| crystal | symmetry | system | functional | result |
|---|---|---|---|---|
| ordered Ta0.75Nb0.25C | #65 | - | LAK | D(E) averaged from about 0.2 eV below to about 0.2 eV above EF 0.300 states/eV per atom |
| CoPt2NiSi4 | #6 | +0.5% isotropic strain within the (001) plane | DFT (PBEsol) | D(E) averaged from about 0.2 eV below to about 0.2 eV above EF 0.255 states/eV per atom; strain energy 0.705 meV atom⁻¹; avg. in-plane stress (+ = tension) 1.662 GPa |
| δ′-Ti2N | - | -1.5% isotropic strain within the (100) plane | DFT (PBEsol) | D(E) averaged from about 0.2 eV below to about 0.2 eV above EF 0.437 states/eV per atom; strain energy 7.826 meV atom⁻¹; avg. in-plane stress (+ = tension) -6.262 GPa |
| GeC3Si6 | #8 | +1% isotropic strain within the (001) plane | GFN1-xTB (tight binding) | D(E) averaged from about 0.2 eV below to about 0.2 eV above EF 0.047 states/eV per atom; strain energy 2.190 meV atom⁻¹; avg. in-plane stress (+ = tension) 2.284 GPa |